compound, space group, case, method, remark, result, measured
Mo, Im-3m, "(001) surface, 4.7 Å film", PET-MAD-S 1.6 (machine-learned potential), -, surface formation energy 3.44 J/m², "Mo (Im-3m): mean surface energy = 1.96 J/m² (solid-vapor, at the melting point)"
SnPb4TeS4, "Cm, #8", -, DFT-PBEsol, -, mixing energy relative to Pb4SnTe5 and Pb4SnS5 in the C2/m structure 16.94 meV atom⁻¹, -
Ru3HgC, R-3m, -, RPBE, doubtful, density of states within about 0.4 eV of the Fermi energy 1.116 states/eV per atom; spin polarization near the Fermi level -12.22 %, -
Al9Co7, "Pm-3m, #221", "Zn_Al defect (next to 7 Al and 7 Co), 1 in every 18 substituted", DFT-PBEsol, -, density of states within about 0.4 eV of the Fermi energy 0.549 states/eV per atom; spin polarization near the Fermi level 7.47 %; M_tot per cell 1.992 Bohr magnetons; max. atomic spin moment m_s 0.206 Bohr magnetons, -
CdMgCl4, -, sheet, DFT-PBE, -, CBM depth below vacuum 3.80 eV, -
NaLuS2, R-3m, "neutral S interstitial, 28-atom cell", PBE0@PBE, -, computed largest spacing between adjacent energy levels near the Fermi level 4.085 eV; computed E_gap (HOMO-LUMO) 4.085 eV, -
Ga2Al2SbAs3, Pm, -, PET-OMAD-S (machine-learned potential), -, G_H 34.49 GPa; Hill Young's modulus E_H 87.14 GPa; largest normal-mode wavenumber at the simulation cell's Brillouin-zone center 348.3 cm⁻¹; mixing energy relative to GaAlSb2 and GaAlAs2 in the R3m structure 12.34 meV atom⁻¹; polycrystalline Poisson's ratio ν (Hill average) 0.263; H_V (empirical estimate) 5.208 GPa, -
TiSi (titanium monosilicide), -, "(010)-oriented film, ≈8 Å thick, Ti → W substitution at the outermost Ti sites", DFT-PBE, -, density of states within about 0.2 eV of the Fermi energy 0.679 states/eV per atom, -
ReHf2S3Se3, -, two-dimensional (2D) nanosheet, DFT-PBEsol, -, ΔE_f -0.96 eV per atom, -
ordered Zn0.75Cd0.25As2, "C222, #21", "Cd_Zn[0] defect (site 2 of 2), 24-atom host supercell", DFT-PBEsol, -, computed largest spacing between adjacent energy levels near the Fermi level 0.269 eV; computed E_gap (HOMO-LUMO) 0.269 eV, -
thortveitite-type scandium disilicate (110) surface, -, 10.2 Å thick layer, DFT-PBE, -, average nearest-neighbor distance ⟨d_NN⟩ 1.721 Å; geometric slab thickness excluding atomic radii 9.326 Å; separation of the closest pair of atoms 1.622 Å, -
theta-Al2O3, C2/m, "(100) surface, 11.5 Å film", PBE+D3, doubtful: it includes the strain energy of another functional's geometry, surface formation energy 0.88 J/m², Al2O3 (phase not stated): mean surface energy = 0.905 J/m² (face)